r²SCAN+U predicts that BaMo(AsO4)2 (C2/m) has a ρ of 4.67 g/cm³ and an E_hull (compound itself excluded from the hull) of 0 meV atom⁻¹. r²SCAN predicts that orthorhombic O₂ZnZr₄ (Cmcm, no. 63) has a ρ of 7.09 g/cm³, an E_hull (compound itself excluded from the hull) of 82 meV atom⁻¹, a cohesive energy of the solid of 5.96 eV atom⁻¹ and a DOS(EF) of 0.40 per eV per atom. r²SCAN predicts that hexagonal Pt₃Zr₇ (P6₃mc, no. 186) has a ρ of 9.39 g/cm³, an E_hull (compound itself excluded from the hull) of 6 meV atom⁻¹, a cohesive energy of the solid of 6.43 eV atom⁻¹ and a DOS(EF) of 1.04 per eV per atom. r²SCAN+rVV10 gives Tb4Se5 (I4/m) a ρ of 7.35 g/cm³, an E_hull (compound itself excluded from the hull) of 8 meV atom⁻¹ and a DOS(EF) of 0.32 per eV per atom. r²SCAN predicts that V5SiC2 (Immm) has a ρ of 5.75 g/cm³, an E_hull (compound itself excluded from the hull) of 93 meV atom⁻¹, a cohesive energy of the solid of 5.94 eV atom⁻¹ and a DOS(EF) of 0.55 per eV per atom. Experimentally, H4Mg3O9Si2 (P31m) has a density of 2.55 g/cm³ (lizardite). r²SCAN+rVV10 predicts that trigonal H₄Mg₃O₉Si₂ (P31m, no. 157) has a ρ of 2.62 g/cm³, an E_hull (compound itself excluded from the hull) of -6 meV atom⁻¹ and a cohesive energy of the solid of 5.24 eV atom⁻¹. In experiments on TaS (phase not stated), the density is 9.2 g/cm³. r²SCAN gives TaS (P-6m2) a ρ of 11.53 g/cm³, an E_hull (compound itself excluded from the hull) of 247 meV atom⁻¹, a cohesive energy of the solid of 6.26 eV atom⁻¹ and a DOS(EF) of 0.58 per eV per atom. r²SCAN predicts that rhombohedral ZrNF (zirconium nitride fluoride) (R3̄m, no. 166) has a ρ of 5.83 g/cm³, an E_hull (compound itself excluded from the hull) of 40 meV atom⁻¹ and a cohesive energy of the solid of 6.58 eV atom⁻¹. r²SCAN gives Mg2ZrTl (P4/mmm) a ρ of 6.62 g/cm³, an E_hull (compound itself excluded from the hull) of -37 meV atom⁻¹, a cohesive energy of the solid of 2.95 eV atom⁻¹ and a DOS(EF) of 0.40 per eV per atom. r²SCAN+rVV10 gives Ag2SeF6 (P42/mnm) a ρ of 4.82 g/cm³, an E_hull (compound itself excluded from the hull) of 80 meV atom⁻¹ and a cohesive energy of the solid of 3.06 eV atom⁻¹. r²SCAN gives rhombohedral Y₂Zn₁₇ (R3̄m, no. 166) a ρ of 7.30 g/cm³, an E_hull (compound itself excluded from the hull) of -11 meV atom⁻¹, a cohesive energy of the solid of 2.03 eV atom⁻¹ and a DOS(EF) of 0.21 per eV per atom. r²SCAN+rVV10 gives rhombohedral O₉Ra₃Y₄ (R3̄, no. 148) a ρ of 7.06 g/cm³, an E_hull (compound itself excluded from the hull) of -20 meV atom⁻¹ and a cohesive energy of the solid of 6.48 eV atom⁻¹. r²SCAN gives rhombohedral C₂HfNb₂ (R3m, no. 160) a ρ of 9.52 g/cm³, an E_hull (compound itself excluded from the hull) of 56 meV atom⁻¹, a cohesive energy of the solid of 7.63 eV atom⁻¹ and a DOS(EF) of 0.37 per eV per atom. r²SCAN+rVV10 predicts that Ga2GeTe (P-4m2) has a ρ of 5.40 g/cm³ and a cohesive energy of the solid of 3.37 eV atom⁻¹. r²SCAN+rVV10 predicts that rhombohedral Li₂O₆TeZr (R3, no. 146) has a ρ of 5.14 g/cm³, an E_hull (compound itself excluded from the hull) of -4 meV atom⁻¹ and a cohesive energy of the solid of 5.24 eV atom⁻¹. r²SCAN+rVV10 predicts that monoclinic Ba₃LaO₄ (C2/m, no. 12) has a ρ of 6.48 g/cm³, an E_hull (compound itself excluded from the hull) of 11 meV atom⁻¹, a cohesive energy of the solid of 5.71 eV atom⁻¹ and a DOS(EF) of 0.22 per eV per atom. r²SCAN+rVV10 predicts that Bi8Te9 (R-3m) has a ρ of 7.88 g/cm³, an E_hull (compound itself excluded from the hull) of 1 meV atom⁻¹, a cohesive energy of the solid of 2.76 eV atom⁻¹ and a DOS(EF) of 0.01 per eV per atom. When ZnAs2 (P21/c) is measured, the density is 4.94 g/cm³ (monoclinic). r²SCAN+rVV10 gives ZnAs2 (P21/c) a ρ of 5.19 g/cm³, an E_hull (compound itself excluded from the hull) of -73 meV atom⁻¹ and a cohesive energy of the solid of 2.80 eV atom⁻¹. r²SCAN gives Co7Pd24Pb (Pm-3m) a ρ of 11.31 g/cm³, an E_hull (compound itself excluded from the hull) of 43 meV atom⁻¹, a cohesive energy of the solid of 4.21 eV atom⁻¹ and a DOS(EF) of 1.09 per eV per atom. r²SCAN+rVV10 predicts that orthorhombic CdHg₂Se₃ (Imm2, no. 44) has a ρ of 7.21 g/cm³, an E_hull (compound itself excluded from the hull) of 20 meV atom⁻¹, a cohesive energy of the solid of 2.21 eV atom⁻¹ and a DOS(EF) of 0.00 per eV per atom. In the lab, CuInSnS4 (cubic, Fd-3m) shows a density of 4.86 g/cm³ (direct density measurement). r²SCAN+rVV10 gives CuInSnS4 (Imma) a ρ of 4.92 g/cm³, an E_hull (compound itself excluded from the hull) of -27 meV atom⁻¹ and a cohesive energy of the solid of 3.81 eV atom⁻¹. Measurements on ZrTe5 (Cmcm) find a density of 6.079 g/cm³ (298 K, pycnometry). vdW-DF3-opt2 predicts that ZrTe5 (Cmcm) has a ρ of 6.07 g/cm³, an E_hull (compound itself excluded from the hull) of -2 meV atom⁻¹ and a DOS(EF) of 0.06 per eV per atom. As measured, Li3AlH6 (R-3) has a density of 1.02 g/cm³. r²SCAN predicts that α-lithium hexahydroaluminate has a ρ of 1.03 g/cm³, an E_hull (compound itself excluded from the hull) of -16 meV atom⁻¹ and a cohesive energy of the solid of 2.57 eV atom⁻¹. GGA-PBEsol gives monoclinic La₆PdRh₃ (P2₁/m, no. 11) a ρ of 7.46 g/cm³, an E_hull (compound itself excluded from the hull) of 48 meV atom⁻¹ and a DOS(EF) of 0.80 per eV per atom.